Calculated properties

Ca4Zn2Al (space group R-3m), (10-11) face, 8.7 Å slab / rMS-RPBEl / density of states within about 0.2 eV of the Fermi level: 0.749 states/eV per atom
NaSnF2Br (space group P2_1/m) / r²SCAN / volume: 20.5 Å³/atom
PtPd5 (space group C2/m) / optPBE-vdW / density of states within about 0.2 eV of the Fermi level: 2.129 states/eV per atom
RhCu2Al3 (space group P4/mmm) / rev-vdW-DF2 (remark: doubtful: it includes the strain energy of another functional's geometry) / formation energy: -0.48 eV/atom
Au4Cu (space group I4/mmm) / SOGGA / calculated band gap: 0.00 eV
zinc-blende GaP (space group F-43m), Se substituting for Ga, 6.25% Se / GGA-PBEsol / net spin moment of the cell: 1 μB / largest spin moment on one atom: 0.238 μB
Ba3Rh2BiO9 (space group P-3m1), V_{O}^{0} (next to 1 Rh), 30-atom supercell, elemental reference states / optB88-vdW (remark: doubtful: it includes the strain energy of another functional's geometry) / formation energy: 2.31 eV
Mg3SnSe4 (space group I-42m) / r2SCAN+D3(BJ) (remark: doubtful) / electron effective mass: 0.58 m_e
Ru2Ge3 (space group P-4c2), Ti_{Ru} (site 1 of 3), on 1 of 16 sublattice sites / DSH (remark: doubtful: the moment doesn't fit the electron count, so bands are partly filled on this k-mesh) / net spin moment of the cell: 1.5 μB / largest spin moment on one atom: 0.625 μB
Na3MoCl6 (space group P-31c), Cr substituting for Mo, 1 in 4 / BEEF-vdW / substitution energy: -1.02 eV
MoCuAl4 (space group P4/mmm), substitutional vanadium impurity at the molybdenum site, on 1 of 4 sublattice sites / GGA-PBEsol / substitution energy: 0.11 eV
AlH3 (space group Cmcm), neutral H vacancy (site 4 of 4), 72-atom cell, Al-rich / GGA-PBEsol / formation energy: 1.29 eV
SrGe2O5 (space group P-1), V_{Sr}^{0}, supercell size: 48 atoms / GGA-PBEsol / net spin moment of the cell: 2 μB / largest spin moment on one atom: 0.347 μB
CaCuSn (space group P31m), neutral Ca interstitial, 27-atom cell / r²SCAN / largest shift of a host atom: 2.778 Å
ordered Cd0.5Hg1.5GeTe4 (space group C2) / HSE / volume: 35.4 Å³/atom
TlCO2H, (001) surface slab, about 9 Å thick, with sulfur in place of the outermost oxygen / HSE / calculated band gap: 3.20 eV